DFT results

amorphous Ga2O3, O atom (bonded to 3 Ga; to 4 Ga without the defect; 3.57 Å from the defect) at interstitial H (charge +1; as a hydroxyl; nearest metals Ga at 2.4 Å, Ga at 2.5 Å, Ga at 2.7 Å, Ga at 3.1 Å and Ga at 3.3 Å) by r2SCAN meta-GGA (remark: such values missed their lab check; a learned potential made the glass; includes a lasting rearrangement of the glass) -> ¹⁷O quadrupole coupling constant (C_Q) 5.16 MHz, quadrupolar asymmetry 0.38
amorphous indium gallium zinc oxide with an atomic ratio of In:Ga:Zn = 1:2:1, O atom (bonded to 2 In and 1 Ga; 3.45 Å from the defect) at an O vacancy (charge +2; the missing O was bonded to 3 In; nearest metals In at 2.3 Å, In at 2.5 Å, In at 2.7 Å, Ga at 3.3 Å and Ga at 3.9 Å) by HSE06 on r2SCAN geometries (remark: such values missed their lab check; a learned potential made the glass) -> ¹⁷O quadrupole coupling constant (C_Q) 5.87 MHz
amorphous indium gallium zinc oxide with an atomic ratio of In:Ga:Zn = 1:3:6, O atom (bonded to 2 Ga and 1 Zn; 3.11 Å from the defect) at an O vacancy holding one H (charge -1; as H on metal; the missing O was bonded to 2 Ga and 1 Zn; nearest metals Ga at 1.8 Å, Zn at 2.0 Å, Ga at 2.4 Å, Zn at 2.5 Å and Zn at 3.1 Å) by HSE06 on r2SCAN geometries (remark: such values missed their lab check; a learned potential made the glass; it may ionize in a larger cell; metals trap two of the electrons, and in HSE06 such forms are almost never as stable as charge +1) -> ¹⁷O quadrupole coupling constant (C_Q) 5.29 MHz
amorphous indium gallium zinc oxide with an atomic ratio of In:Ga:Zn = 1:1:2, O atom (bonded to 2 In and 1 Ga at 1.90 to 2.09 Å), defect-free, quenched sample 4 by r2SCAN meta-GGA (remark: such values missed their lab check; a learned potential made the glass) -> ¹⁷O quadrupole coupling constant (C_Q) 5.18 MHz, quadrupolar asymmetry 0.56
amorphous ternary oxide containing indium and zinc in a mole ratio of 1 to 3, O atom (bonded to 5 Zn at 1.91 to 2.47 Å), defect-free, quenched sample 3 by LAK on r2SCAN geometries (remark: such values missed their lab check; a learned potential made the glass) -> ¹⁷O quadrupole coupling constant (C_Q) -3.88 MHz
a-InGaZnO₄ obtained at a quenching rate of 3 K ps⁻¹, O atom (bonded to 1 Ga and 3 Zn; 3.39 Å from the defect) at interstitial H (charge -1; as H on metal; nearest metals Zn at 1.6 Å, Zn at 1.7 Å, Ga at 2.7 Å, In at 2.9 Å and In at 3.3 Å) by r2SCAN meta-GGA (remark: such values missed their lab check; a learned potential made the glass; usually not the lowest form at this charge) -> ¹⁷O quadrupole coupling constant (C_Q) -2.59 MHz, quadrupolar asymmetry 0.38
amorphous indium gallium zinc oxide with an atomic ratio of In:Ga:Zn = 2:2:1, O atom (bonded to 2 In, 1 Ga and 1 Zn; 2.51 Å from the defect) at interstitial H (charge -1; as H on metal; nearest metals In at 1.9 Å, In at 2.0 Å, Ga at 2.8 Å, Ga at 3.0 Å and In at 3.3 Å) by LAK on r2SCAN geometries (remark: such values missed their lab check; a learned potential made the glass; usually not the lowest form at this charge) -> ¹⁷O quadrupole coupling constant (C_Q) 2.17 MHz
amorphous In-Ga oxide (In:Ga = 1:1), O atom (bonded to 2 In and 1 Ga; 2.23 Å from the defect) at interstitial H (charge +1; as a hydroxyl; nearest metals Ga at 2.5 Å, Ga at 2.6 Å, In at 2.7 Å, In at 3.0 Å and In at 3.0 Å) by HSE06 on r2SCAN geometries (remark: such values missed their lab check; a learned potential made the glass) -> ¹⁷O quadrupole coupling constant (C_Q) 5.70 MHz
amorphous indium gallium zinc oxide with an atomic ratio of In:Ga:Zn = 4:2:3, O atom (bonded to 2 In and 2 Zn at 2.05 to 2.14 Å), defect-free, quenched sample 3 by LAK on r2SCAN geometries (remark: such values missed their lab check; a learned potential made the glass) -> ¹⁷O quadrupole coupling constant (C_Q) 1.49 MHz
amorphous indium gallium zinc oxide with an atomic ratio of In:Ga:Zn = 3:1:2, O atom (bonded to 3 In and 1 Zn at 1.96 to 2.47 Å), defect-free, quenched sample 7 by HSE06 on r2SCAN geometries (remark: such values missed their lab check; a learned potential made the glass) -> ¹⁷O quadrupole coupling constant (C_Q) 3.57 MHz
amorphous indium gallium zinc oxide with an atomic ratio of In:Ga:Zn = 2:1:1, O atom (bonded to 2 In, 1 Ga and 1 Zn at 1.91 to 2.17 Å), defect-free, quenched sample 2 by LAK on r2SCAN geometries (remark: such values missed their lab check; a learned potential made the glass) -> ¹⁷O quadrupole coupling constant (C_Q) -3.01 MHz
amorphous indium gallium zinc oxide with an atomic ratio of In:Ga:Zn = 10:1:1, O atom (bonded to 3 In at 2.12 to 2.20 Å), defect-free, quenched sample 1 by HSE06 on r2SCAN geometries (remark: such values missed their lab check; a learned potential made the glass) -> ¹⁷O quadrupole coupling constant (C_Q) -4.78 MHz
amorphous In-Ga-Zn oxide (In:Ga:Zn = 3:1:1), O atom (bonded to 3 In; 3.25 Å from the defect) at interstitial H (charge -1; as H on metal; nearest metals In at 1.8 Å, Ga at 1.8 Å, In at 3.1 Å, Ga at 3.1 Å and In at 3.4 Å) by LAK on r2SCAN geometries (remark: such values missed their lab check; a learned potential made the glass; usually not the lowest form at this charge) -> ¹⁷O quadrupole coupling constant (C_Q) 5.21 MHz
amorphous Ga-Zn oxide (Ga:Zn = 5:1), O atom (bonded to 3 Ga; 3.14 Å from the defect) at an O vacancy holding one H (charge -1; as H on metal; the missing O was bonded to 2 Ga and 1 Zn; nearest metals Ga at 1.2 Å, Ga at 1.8 Å, Zn at 2.5 Å, Ga at 3.3 Å and Ga at 3.3 Å) by LAK on r2SCAN geometries (remark: such values missed their lab check; a learned potential made the glass; metals trap two of the electrons, and in HSE06 such forms are almost never as stable as charge +1) -> ¹⁷O quadrupole coupling constant (C_Q) 6.36 MHz
amorphous indium gallium zinc oxide with an atomic ratio of In:Ga:Zn = 4:1:1, O atom (bonded to 2 In, 1 Ga and 1 Zn; 2.83 Å from the defect) at interstitial H (charge -1; as a hydroxyl; nearest metals Zn at 2.3 Å, In at 2.5 Å, In at 2.6 Å, In at 2.6 Å and In at 2.8 Å) by HSE06 on r2SCAN geometries (remark: such values missed their lab check; a learned potential made the glass; it may ionize in a larger cell; metals trap two of the electrons, and in HSE06 such forms are almost never as stable as charge +1) -> ¹⁷O quadrupole coupling constant (C_Q) -2.64 MHz
amorphous ternary oxide containing gallium and zinc in a mole ratio of 1 to 5, O atom (bonded to 4 Zn; 3.05 Å from the defect) at an O vacancy (charge 0; the missing O was bonded to 4 Zn; nearest metals Zn at 1.6 Å, Zn at 1.7 Å, Zn at 1.7 Å, Zn at 1.9 Å and Zn at 3.7 Å) by LAK on r2SCAN geometries (remark: such values missed their lab check; a learned potential made the glass) -> ¹⁷O quadrupole coupling constant (C_Q) -1.82 MHz